First-principles data

Formula & Space group & System & Method & Remark & Result \\
\hline
Ga$_2$InP$_3$ & P3m1 & (11$\bar{2}$0) facet, t$_{film}$ = 7.9 Å & PBE+D3(BJ) & doubtful: it includes the strain energy of another functional's geometry & E$_{surf}$ 0.90 J m⁻² \\
C$_3$GeSi$_3$Sn & P3m1 & neutral Ge$_{Si}$ center (site 3 of 3), calculated in a cell of 32 atoms & LDA & - & average outward displacement of the defect's nearest neighbors 0.068 Å; largest displacement of a host atom 0.080 Å \\
CuNi$_2$Sn & Cmcm & (001) facet, t$_{film}$ = 4.3 Å & GGA-PBE & - & average nearest-neighbor distance ⟨d$_{NN}$⟩ 2.532 Å; height difference between the highest and lowest nuclei in the film 2.666 Å; min. internuclear distance 2.477 Å \\
N$_4$Ti$_3$Zr & Cmmm & Bi$_{Zr}$ center, site fraction 1/4 & GGA-PBE & - & ΔE$_{sub}$ 8.26 eV \\